Q: What does r2SCAN-D4/SMD//B3LYP-D4 give for the acid attack by aqueous H3O⁺ that hydrolyzes the Si-O bond of the Si oxynitride model cluster Si(NHSiH3)(OSiH3)(OH)-OSiH3 (3 additional explicit water molecules, 1 M etchant, associative mechanism) (remark: this method missed its lab check; in ωB97M-V/SMD it lies below a neighboring minimum, so is no barrier from that side)?
A: The ΔG of TS2 vs. separated reactants (H transfer, 25 °C) is 32.7 kJ mol⁻¹.

Task: estimate the ωB97M-V/C-PCM//B3LYP-D4 result for the reaction in water in which the HO2⁻ anion oxidizes the Ge–H bond of the Ge cluster model Ge(GeH3)F2-H (3 extra explicit H2O, [etchant] = 1 M, multistep oxidation pathway) (remark: this method missed its lab check; probably too high, as this functional overestimates saddles with a long O-O bond).
Answer: Gibbs energy at 25 °C of the second activated complex (formation of H–O, scission of Ge–H and O–O, transfer of hydrogen) taking the separated reactants as zero 73.3 kJ mol⁻¹

Task: estimate the ωB97M-V/C-PCM//B3LYP-D4 result for the aqueous cleavage of the Si-Cl bond of Si(OSiH3)2(OH)-Cl (a cluster model of SiO2 with leftover Cl) by HF (3 additional explicit water molecules, 1 M etchant, associative mechanism) (remark: this method missed its lab check; in ωB97M-V/SMD it lies below a neighboring minimum, so is no barrier from that side).
Answer: Gibbs energy at 25 °C of the second transition state, where the silicon–chlorine bond breaks, referenced to infinitely separated reactants 27.4 kJ mol⁻¹

Task: estimate the ωB97M-V/SMD//B3LYP-D4 result for water-induced Ge–Si bond scission in aqueous GeH3-SiH3 (a molecular model of SiGe) (3 additional explicit water molecules, pure water, direct pathway without an adduct) (remark: this method missed its lab check; in ωB97M-V/SMD it lies below a neighboring minimum, so is no barrier from that side).
Answer: ΔG‡ of TS2 (2 H transfers) measured from the separated reactants at 25 °C 177.9 kJ mol⁻¹

Task: estimate the ωB97M-V/SMD//B3LYP-D4 result for water attack on the SiN_x model cluster SiF3-NHSiH3 in the aqueous phase with rupture of the Si–N bond (3 additional explicit water molecules, pure water, associative mechanism) (remark: this method missed its lab check; in ωB97M-V/SMD it lies below a neighboring minimum, so is no barrier from that side).
Answer: ΔG of TS2 vs. separated reactants (H transfer, 25 °C) 6.7 kJ mol⁻¹

Task: estimate the LC-ωPBE-D3(BJ)/SMD//B3LYP-D4 result for rupture of the Si–Ge bond of SiH2(GeH3)-GeH3 (a molecular model of SiGe) in water on attack by HO2⁻ (whose O–O linkage stays intact) (3 additional explicit water molecules, 1 M etchant, associative mechanism) (remark: this method missed its lab check; no saddle was found, so a constrained structure stands in for it).
Answer: Gibbs energy at 25 °C of the second transition state, where the silicon–germanium bond breaks, referenced to infinitely separated reactants 61.0 kJ mol⁻¹

Task: estimate the PBE0-D3(BJ)/SMD//B3LYP-D4 result for acid hydrolysis of the Si–N bond of Si(OH)2-NH in the Si(OH)2NH(SiH2NH)2 ring (silicon nitride cluster model) with H3O⁺ in aqueous solution (3 additional explicit water molecules, 1 M etchant, associative mechanism) (remark: this method missed its lab check; in ωB97M-V/SMD it lies below a neighboring minimum, so is no barrier from that side).
Answer: ΔG‡ of TS2 (2 H transfers) measured from the separated reactants at 25 °C 30.9 kJ mol⁻¹ and TS3 free energy vs. free reactants (Si-N bond rupture, 25 °C) 40.9 kJ mol⁻¹

Task: estimate the ωB97M-V/C-PCM//B3LYP-D4 result for the cleavage of the Si–H bond in the silicon cluster model Si(SiH3)3–H by NH3 in aqueous solution (direct mechanism with no adduct intermediate, 3 additional explicit waters, etchant concentration 1 mol/L) (remark: this method missed its lab check; in ωB97M-V/SMD it lies below a neighboring minimum, so is no barrier from that side).
Answer: ΔG of TS2 vs. separated reactants (H transfer, 25 °C) 165.0 kJ mol⁻¹

Q: What does LC-ωPBE-D3(BJ)/SMD//B3LYP-D4 give for NH3-mediated Si–N bond cleavage in the Si(NHSiH3)2(OH)-NHSiH3 cluster model of SiN_x in water (3 additional explicit water molecules, 1 M etchant, associative mechanism) (remark: this method missed its lab check; in ωB97M-V/SMD it lies below a neighboring minimum, so is no barrier from that side)?
A: The Gibbs energy at 25 °C of the second transition state, where the silicon–nitrogen bond breaks, referenced to infinitely separated reactants is 78.6 kJ mol⁻¹.

Task: estimate the PBE0-D3(BJ)/SMD//B3LYP-D4 result for the aqueous cleavage of the Si-N bond of Si(SiH3)(NH2)2-NHSiH3 (a cluster model of silicon-rich nitride) by F⁻ (3 additional explicit water molecules, 1 M etchant, associative mechanism) (remark: this method missed its lab check; in ωB97M-V/SMD it lies below a neighboring minimum, so is no barrier from that side).
Answer: ΔG of TS2 vs. separated reactants (H transfer, 25 °C) 61.6 kJ mol⁻¹

Task: estimate the ωB97M-V/C-PCM//B3LYP-D4 result for the aqueous cleavage of the Si-Si bond of Si(SiH3)F2-SiH3 (a cluster model of silicon) by HF with acetic acid (3 further explicit waters, etchant at 1 mol/L, its parts already together, associative path) (remark: this method missed its lab check; no saddle was found, so a constrained structure stands in for it).
Answer: Gibbs energy change from the separated reactants to transition state 2 (Si–Si bond scission) at 25 °C 92.9 kJ mol⁻¹

Q: What does ωB97M-V/C-PCM//B3LYP-D4 give for the cleavage of the Ga–As bond by aqueous OH⁻ in the Ga(OH)2(H2O)-AsH2 cluster model of GaAs (no further explicit waters, etchant at 1 mol/L, hydrolysis) (remark: this method missed its lab check; in ωB97M-V/SMD it lies below a neighboring minimum, so is no barrier from that side; includes the metal's uptake of water; the metal may hold too few waters; with so few waters the separated reactants lie too high, so the etchant seems too reactive)?
A: The ΔG of TS2 vs. separated reactants (H transfer, 25 °C) is -61.3 kJ mol⁻¹.